{"formula": "ScGaAlN3", "sg": "Imm2", "case": "+2% biaxial strain in the (001) plane, other dimensions held", "xc": "DFT (PBE)", "mean NN distance [Å]": 2.108, "minimum first-shell distance around Ga [Å]": 2.090, "longest Ga bond length in the first coordination shell [Å]": 2.239}
{"formula": "tetragonal InB2AlN4", "sg": "P-4m2", "xc": "DFT-LDA", "theoretical direct band gap [eV]": 1.958}
{"formula": "elemental silver", "xc": "DFT (PBEsol)", "density of electronic states g(E) within roughly 0.2 eV on either side of the Fermi level [states/eV per atom]": 0.263, "Fermi velocity averaged over the Fermi surface [10⁵ m/s]": 14.19, "polycrystalline shear modulus in the Voigt-Reuss-Hill approximation [GPa]": 35.16, "E_VRH [GPa]": 96.03, "single-crystal elastic constant C11 [GPa]": 144.0, "single-crystal elastic constant C12 [GPa]": 106.6, "observed": "shear modulus 30.3 GPa (293 K, isotropic aggregate), Young's modulus 76 GPa (fcc, annealed), C11 124 GPa (fcc, 298 K), C12 93.4 GPa (A1, single crystal, 298 K, adiabatic)"}
{"formula": "Ca4GeN4", "sg": "P21/c", "case": "-1.5% biaxial strain in the (010) plane", "xc": "r2SCAN meta-GGA", "remark": "doubtful", "orientationally averaged effective hole mass (harmonic average) [mₑ]": 1.266}
{"formula": "HfZrSi2", "sg": "Pmc21", "xc": "DFT (PBEsol)", "crystal density [g/cc]": 7.968, "mean NN distance [Å]": 2.579}
{"formula": "Hg2SSe", "sg": "P3m1", "xc": "PET-MAD-S 1.6 (machine-learned potential)", "single-crystal elastic constant C44 [GPa]": 11.49, "ν (Hill average)": 0.376, "longitudinal wave speed cL in a polycrystal [km s⁻¹]": 2.974, "polycrystalline transverse sound velocity [km s⁻¹]": 1.324, "θD from the mean sound velocity [K]": 146.6}
{"formula": "RbInS2", "sg": "I4/mcm", "xc": "DFT (PBEsol)", "orientationally averaged effective hole mass (harmonic average) [mₑ]": 0.718, "polycrystalline shear modulus in the Voigt-Reuss-Hill approximation [GPa]": 14.29, "E_VRH [GPa]": 35.99, "single-crystal elastic constant C11 [GPa]": 45.40, "single-crystal elastic constant C12 [GPa]": 9.30}
{"formula": "orthorhombic Ga2Al2SbPAs2", "sg": "Aem2", "case": "(010) biaxial strain, ε∥ = -4.5%, ε⊥ = 0", "xc": "r2SCAN meta-GGA", "orientationally averaged effective hole mass (harmonic average) [mₑ]": 0.222, "strain energy Es [meV atom⁻¹]": 58.97, "average of the two in-plane principal stresses (tension taken as positive) [GPa]": -9.656}
{"formula": "SrCaHfSnO6", "sg": "F-43m", "case": "on the lattice of BaCaHfSnO6", "xc": "DFT-LDA", "theoretical direct band gap [eV]": 3.569}
{"formula": "orthorhombic NbHfO4", "sg": "Cmmm", "xc": "r2SCAN meta-GGA", "softest optical mode frequency at q = 0 (negative if unstable) [cm^-1]": 109.5}
{"formula": "argutite (germania)", "case": "at 12 GPa", "xc": "DFT (PBEsol)", "electron band mass [mₑ]": 0.26}
{"formula": "tetragonal SrCaGaNbO6", "sg": "I-4", "xc": "r2SCAN meta-GGA", "theoretical band gap [eV]": 4.03}
{"formula": "wurtzite silicon carbide", "case": "-1.5% uniaxial strain parallel to [0001]", "xc": "rSCAN", "electron band mass [mₑ]": 0.35, "observed": "unstrained SiC (alpha, wurtzite, P63mc): electron mass 0.6 m_e (300 K)"}
{"formula": "monoclinic Pb3Si3N8", "sg": "Pm", "xc": "DFT (PBE)", "atomic volume [Å3/atom]": 14.3}
{"formula": "rhombohedral CoNiTi2O6", "sg": "R3", "case": "+1% uniaxial strain parallel to [0001]", "xc": "MACE-MPA-0 (machine-learned potential)", "atomic volume [Å3/atom]": 10.6}
{"formula": "tetragonal In2SbBi", "sg": "P4mm", "case": "(110) biaxial strain, ε∥ = +2.4%, ε⊥ = 0", "xc": "PBE+D3(BJ)", "average of the two in-plane principal stresses (tension taken as positive) [GPa]": 1.899}